CsAg₂TaS₄ (Ama2, No. 40) | r2SCAN+rVV10 | me* along c: 1.8 m_0 | me* along b: 2.1 m_0 | electron effective mass along a: 3.4 m_0
C₁₂H₉ClN₂O (P1̄, No. 2) | r2SCAN+rVV10 | effective electron mass at 5° to the [011̄] direction: 2.7 m_0 | effective electron mass at 27° to the [11̄1̄] direction: 4.5 m_0 | effective electron mass at 24° to the [110] direction: 6.0 m_0
Zn₃Ta₂O₈ (C2/c, No. 15) | DFT-r2SCAN | electron eff. mass (18° off the (100) normal): 0.54 m_0 | me* along b: 0.88 m_0 | effective mass of electrons at an angle of 18° to the crystallographic c axis: 1.8 m_0
C₆H₁₁NO₃S (C2, No. 5) | r2SCAN+rVV10 | me* at 2° from a: 1.7 m_0 | me* along b: 2.1 m_0 | electron mass 2° off the ab-plane normal: 32 m_0
CaC2O4·H2O (P21/c) | r2SCAN+rVV10 | me* along b: 3.1 m_0 | electron effective mass along a: 5.5 m_0 | me* (⊥ ab): 42 m_0
SrPdIrO₆ (P3̄1c, No. 163) | DFT-r2SCAN | me* in the ab plane: 17 m_0
Li₂ErTmS₄ (P2/m, No. 10) | DFT-r2SCAN | electron eff. mass (5° off the (100) normal): 0.57 m_0 | electron mass transverse to that direction: 0.44 m_0
Li₅Mn₂CrO₈ (C2/m, No. 12) | r2SCAN+U | me* along b: 2.2 m_0 | effective mass of electrons at an angle of 2° to the crystallographic c axis: 3.8 m_0 | electron eff. mass (2° off the (100) normal): 20 m_0
SrNbF₇ (P2₁/m, No. 11) | DFT-r2SCAN | electron mass 2° off the ab-plane normal: 10 m_0 | me* along b: 22 m_0
NiInGaO4 (Imma) | r2SCAN+U | electron effective mass along a: 0.26 m_0 | me* along c: 0.26 m_0 | me* along b: 0.27 m_0
KTaSi₃O₉ (P6̄c2, No. 188) | DFT-r2SCAN | me* in the ab plane: 41 m_0 | me* along c: 1.2 m_0
C₅H₇Cl₂NO₂ (P2₁/c, No. 14) | r2SCAN+rVV10 | me* along b: 3.0 m_0 | me* at 14° from a: 3.1 m_0 | electron mass 14° off the ab-plane normal: 8.3 m_0
CaMg6NiO8 (P4/mmm) | r2SCAN+U | me* in the ab plane: 3.3 m_0
Mg₁₄ZnNiO₁₆ (Pmmm, No. 47) | r2SCAN+U | me* along c: 10 m_0 | electron effective mass along a: 12 m_0
Cs₃K₂CuSb₂ (R3̄m, No. 166) | r2SCAN+rVV10 | me* in the ab plane: 0.45 m_0 | me* along c: 0.34 m_0
Li₃FeN₂ (Ibam, No. 72) | DFT-r2SCAN | electron effective mass along a: 2.6 m_0 | me* along b: 5.3 m_0 | me* along c: 17 m_0